We ran r²SCAN+rVV10 and r²SCAN on orthorhombic ErSeI in Pmmn and found that its electron Frohlich coupling is 2.00, its electron polaron binding is 43 meV, its electron polaron mass is 0.90 m_e and its mean longitudinal polar phonon is 21 meV.